DFT results

| Compound | Symmetry | Case | Functional | Remark | Theoretical electronic band gap [eV] |
|---|---|---|---|---|---|
| monoclinic tellurium disulfide (TeS2) | C2, no. 5 | - | HSE06+D3(BJ) | - | 1.89 |
| cubic BaAu3Si | Pm-3m, no. 221 | - | HSE06 | - | 0.00 |
| monoclinic Hf2Zr4B3C | C2, no. 5 | - | r²SCAN+SOC | - | 0.00 |
| hexagonal Ni2Sn3 | P63/mmc, no. 194 | - | MS2 | - | 0.00 |
| W2TiMoTe8 | P-6m2 | +1.5% uniaxial strain along [11-20], other dimensions held | HISS | doubtful | 0.22 |
| CaFe2Al3 | P4/mmm | +2.25% shear strain between [110] and [001] | HSE06 | - | 0.00 |
| eta-AuSn4 | Ccce, no. 68 | under uniaxial strain of +1.6% in the [001] direction | PBEsol+D3(BJ) | - | 0.00 |
| trigonal ordered Ga0.75Al0.25P0.5As0.5 | P3m1, no. 156 | [1-100] axis strained by +2.4%, remaining dimensions unchanged | r²SCAN50 | - | 3.84 |
| La2InGa3Al4 | Amm2 | - | HSE06 | - | 0.00 |
| cubic HfAuIn | F-43m, no. 216 | +1% isotropic strain within the (001) plane | HSE06 | - | 0.54 |
| YAlO3 | P3m1 | -3% biaxial strain in the (0001) plane | LDA | - | 2.98 |
| monoclinic Au4CuIn | C2/m, no. 12 | constrained to the Au4AgIn lattice | PBEsol | - | 0.00 |
| Zr2Cd | P63/mmc | - | PBEsol | - | 0.00 |
| La2InTe | Cmcm | - | r²SCAN+D4 | - | 0.00 |
| tetragonal Rb2ZnGeTe4 | I-42m, no. 121 | - | DD-RSH-CAM | - | 1.76 |
| In3GaP3Sb | Pmm2 | - | HSE06 | - | 0.48 |
| CsLiNiF6 | P312 | on the lattice of CsLiPdF6 | HSE06 | - | 4.68 |
| tetragonal Mg4ZnGa | P4/mmm, no. 123 | - | PBEsol | - | 0.00 |
| Ti5Ru3 | P4/mmm | - | r²SCAN+rVV10 | - | 0.00 |
| cubic CuGaSn | F-43m, no. 216 | - | rSCAN | - | 0.00 |
| tetragonal ordered Zr0.5Hf1.5Ta | P4/mmm, no. 123 | - | HSE06 | - | 0.00 |
| monoclinic Sc3Tl2InS6 | C2/m, no. 12 | - | LDA | - | 0.53 |
| Y2Fe4Si3Ge | Amm2 | -2.4% biaxial strain in the (001) plane | HISS+SOC | - | 0.00 |
| tetragonal LiZn2InO4 | I-42m, no. 121 | - | evGW0@PBEsol | - | 2.80 |
| monoclinic Li2BaI4 | C2/m, no. 12 | - | PBEsol | doubtful: two programs disagree under PBEsol | 3.70 |
| cubic PdAl2 | Fm-3m, no. 225 | - | MS2 | - | 0.00 |
| tetragonal AuInSn2 | P4mm, no. 99 | - | HISS+SOC | doubtful: it relaxed to a cell whose proportions differ from the given one's by over 8% | 0.00 |
| trigonal MgBe5S2Te4 | P3m1, no. 156 | - | r²SCAN+SOC | - | 0.87 |
| tetragonal Al2SnSe | I-42d, no. 122 | +1% isotropic strain within the (110) plane | evGW0@r²SCAN | - | 1.66 |
| In2AlP2As | Cm | at 2 GPa | PBEsol | - | 0.94 |
| monoclinic In3AsSeS | C2, no. 5 | - | PBEsol | - | 0.00 |
| orthorhombic Ta2AlCo5 | C222, no. 21 | under uniaxial strain of +2.4% in the [100] direction | r²SCAN | - | 0.00 |